First-principles data

a collision-limit estimate on PBE0-D3(BJ) gives the gas-phase reaction ZnH(OEt) → ZnH + OEt (remark: not checked against measurements) a log10 of the upper limit to the high-pressure-limit rate constant (s⁻¹) at 200 °C of -19.7, a log10 of the upper limit to the high-pressure-limit rate constant (s⁻¹) at 300 °C of -13.1 and a log10 of the upper limit to the high-pressure-limit rate constant (s⁻¹) at 400 °C of -8.5.

r²SCAN+rVV10 predicts that the reaction O-Zr(C5H5)(NMe2)2* + H → O-Zr(C5H5)(NMe2)* + HNMe2 (ligand's removal by a hydrogen atom; following O-H* + ZrCp(NMe2)3 → O-Zr(C5H5)(NMe2)2* + HNMe2; the grafted Zr is bonded to one O of the surface) on α-cristobalite SiO2(101) with 4.9 single silanols per nm² (1.63 nm² cell) (remark: not checked against measurements) has a reaction energy at the most stable site found, from separated reactants to separated products of -0.61 eV.

HSE06 (partly with r²SCAN force constants) + T-matrix and Boltzmann transport predicts that oxygen on a lattice site (O_Ge) in diamond-cubic germanium (1×10²⁰ cm⁻³ defects in the -2 charge state, O displaced on relaxation into an interstitial–vacancy-like pair, without phonon–carrier scattering) (remark: the same calculation in r2SCAN missed its lab check on dopants that give free carriers; rough, as its electronic state depends on the k-points; rough, as an atom is too loosely held to be harmonic; rough, as it relaxed to another structure than r2SCAN's; that move may be an artifact of one k-point) has a 200 K lattice thermal conductivity of 32.9 W/m-K, a 400 K lattice thermal conductivity of 20.9 W/m-K and a 600 K lattice thermal conductivity of 15.8 W/m-K.

r²SCAN + defect scattering theory predicts that hafnium replacing silicon (Hf_Si) in cobalt monosilicide (#198) (remark: not checked against measurements; only the initial slope, as a whole at.% may add far less) has a residual resistivity increase per at.% of defects, dilute limit of 150 μΩ cm per at.%.

RPBE//rev-vdW-DF2 predicts that hydrogenation of the surface acac ligand to Hacac* by NH₃*, leaving NH₂*, on Pt(111) (Hacac: acetylacetone (enol), acac: acetylacetonate) (remark: not checked against measurements) has a ΔE_rxn (species adsorbed separately) of 0.45 eV.

transition-state theory on optB88-vdW//r²SCAN+rVV10 gives HfCl4 adsorbed on a full inhibitor layer of butanal (bound by butanal → C4H8O*; 0.9 per nm²) on amorphous Si₃N₄ film surface with NH₂ and NH site densities of 4.3 and 4.3 nm⁻², respectively (supercell area 1.16 nm², p_gas = 10 Pa) (remark: not checked against measurements; one patch of a glass that a learned potential made; the slab has a lower form; with estimated vibrations) a log10 θeq of the intact molecule at 250 °C, neglecting reactions of 0.0.

r²SCAN+rVV10 gives polar orthorhombic (Pca21) HfO2 with Zr on 75% of the cation sites, with the dopants filling adjacent cation planes in turn, normal to the polar phase's a axis (stress-free, Zr24Hf8O64 cell, uniform polarization reversal with oxygen crossing the cation planes, through Pbcm) (remark: this method missed its lab check; real films switch at far lower fields) an intrinsic Ec from the steepest slope of the path (forward) of 14.6 MV/cm and a theoretical intrinsic coercivity from the steepest slope of the polarization-reversal path, backward of 14.6 MV/cm.

GGA-PBEsol predicts that the band of the N-C stretch of CH3 bonded to N (mixed with the C-C stretch of CH3 bonded to C; the lower in wavenumber of 2 such; 3 modes per cell) at the reacting site after the step O-H* + Hf(NEtMe)4 → O-Hf(NEtMe)3* + HNEtMe on silicon (100)-(2×1) surface with one OH group and one hydrogen atom per dimer and the groups lined up on one side of the row (supercell cross-section 1.2 nm²) (remark: not checked against measurements; the product may have lower forms) has an IR intensity per cell with the field normal to the surface of 4.7 km/mol.